Calculations on Al$_3$Ga$_2$N$_8$Sc$_3$ (#6) with PET-OMat-S (machine-learned potential) yield a ΔE$_f$ of -1.3 eV per atom.

Calculations on Pt$_3$Se$_4$Te$_2$ (#156) with PBE+D3(BJ) yield a density of states N(E) averaged over approximately E$_F$ ± 0.2 eV of 0.338 states/eV per atom.

Calculations on the (001) surface of Ta2NbC3 (I4/mmm) (20.2 Å film) with DFT (PBE) yield a vacuum work function of 3.8 eV.

With DFT (PBEsol), we obtain for the Hf$_2$N$_3$Ti(001) surface (#71) (film 18.7 angstroms in thickness) a vacuum work function of 3.5 eV.

Calculations on the Mg$_3$O$_5$Zn$_2$(110) surface (#139) (film 8.5 angstroms in thickness) with rigid-ion Morse (force field) yield a surface energy of 1.1 J/m^2.

Calculations on the PbS$_2$Sn(110) surface (#123) (film 5.9 angstroms in thickness) with LAK (remark: doubtful: it includes the strain energy of another functional's geometry) yield a surface energy of 0.0 J/m^2.

With DFT (r2SCAN), we obtain for a (001) slab of CoSi (ca. 9 Å thick) a vacuum work function of 4.6 eV.

Calculations on a neutral silicon-on-germanium antisite defect (SiGe) (next to 1 Ge, 4 Si and 5 W) in GeSiW (#42) (27-atom supercell, elemental reference states) with AM05 (remark: doubtful: it includes the strain energy of another functional's geometry) yield a ΔE$_f$ of -0.6 eV.

With DFT (r2SCAN), we obtain for the AgAu$_2$(0001) surface (#164) (film 21.1 angstroms in thickness) a mean nearest-neighbour (NN) spacing of 2.893 Å, a separation of the film's two opposite outermost atomic planes of 19.19 Å and a min. internuclear distance of 2.893 Å.

With DFT (PBE), we obtain for Zr substituting for Ta in Li2TaNbO6 (R-3) (1 in 4) a calculated max. energy gap near E$_F$ of 2.764 eV and a calculated energy of the lowest unoccupied state relative to the highest occupied state of 0.000 eV.

When O2Zr (phase not stated) is measured, the electron affinity is 2.4 eV. Calculations on the monoclinic O$_2$Zr(001) surface (film 5.2 angstroms in thickness) with RPBE yield an electron affinity of 2.7 eV.

Calculations on substitutional platinum on the palladium site (PtPd) in vacancy-ordered double perovskite Cs$_2$I$_6$Pd (sublattice concentration 1/4) with DFT (PBEsol) yield a substitutional energy of -0.1 eV.